Calculated properties

DFT (r2SCAN) run on Tl2MgSiS4 in I-42m, No. 121 finished: average electron effective mass = 0.30 m_e
DFT (r2SCAN) run on In3GaAl3P7 in R3m, No. 160 finished: average electron effective mass = 0.18 m_e
DFT (PBEsol) run on ordered Si1.5Ge0.5C3 in Cm, No. 8 (remark: doubtful: two programs disagree under PBEsol) finished: average electron effective mass = 0.57 m_e
DFT (r2SCAN) run on BaAu2HfSe3S in P1 finished: average electron effective mass = 0.56 m_e
TASK run on NbIrSn in F-43m finished: average electron effective mass = 0.26 m_e
DFT (r2SCAN) run on LiSrAs in P63/mmc finished: average electron effective mass = 0.43 m_e
PBEsol+D4 run on ordered Mg0.75Hg0.25S in P-43m, No. 215 finished: average electron effective mass = 0.20 m_e
DFT-LDA run on Ga2In2AlN5 in R-3m, No. 166 finished: average electron effective mass = 0.25 m_e
DFT (r2SCAN) run on Ca3SeTe2 in P-3m1, No. 164 finished: average electron effective mass = 0.38 m_e
hybrid DFT (HSE06) run on KAuH2 in Immm, No. 71 finished: average electron effective mass = 0.35 m_e
mBJ run on Ba2In2O5 in P4/mmm finished: average electron effective mass = 0.32 m_e
rMS-RPBEl run on BaHfAs2O8 in P-3, No. 147 finished: average electron effective mass = 0.54 m_e